Hf3ZrO8 in I-42m, neutral Hf vacancy (site 1 of 2), 24-atom cell, from the pure elements; DFT-PBE; E_form 13.79 eV
Al₂GaAs₃ in #44, neutral Al interstitial, supercell size: 30 atoms; DFT-PBE; theoretical energy gap between occupied and unoccupied states 0.000 eV
HfSSe in #11; r2SCAN+D3(BJ); harmonic mean of the directional hole effective masses 0.316 m_e
Sb₄SSe₅, neutral missing Se atom (site 1 of 3) in a sheet, 20-atom simulation cell, with respect to the elemental phases; DFT-PBEsol; E_form 1.72 eV
FeCo in #65, (100) surface, t_film = 8.4 Å; PBE+rVV10L; average DOS within approximately ±0.2 eV of the Fermi level 1.014 states/eV per atom; maximum site-projected spin moment 2.876 μB
AlCl3 in C2/m, sheet, 2 layers; PBE0@PBE; theoretical energy band gap 7.65 eV
Pd₂GeSi in #31; SevenNet-0 (machine-learned potential); incompressibility 130 GPa
Al₆Cu₂NiCo in #156, Li replacing Cu (next to 8 Al and 3 Co), 1 in every 6 substituted; r2SCAN+SOC (remark: doubtful: it includes the strain energy of another functional's geometry); substitution energy E_sub 0.77 eV
HgCaF₄ in #65, (010) surface, t_film = 11.1 Å; rSCAN; theoretical direct band gap 2.356 eV
Ge3Si5 in Pmm2, Bi substituting for Ge (site 2 of 2), under +1.5% of biaxial strain in the (001) plane, 1 in 12; DFT-PBEsol; substitution energy E_sub 1.39 eV
CdPbTe₂ in #160, nanosheet, 3 layers thick; PET-OMat-S+D3(BJ) (machine-learned potential); energy of cleavage 0.32 J/m^2
In₅NP₂As₂ in #8, neutral missing In atom (site 2 of 5), 30-atom simulation cell, with respect to the elemental phases; PET-OMat-S+D3(BJ) (machine-learned potential); E_form 3.02 eV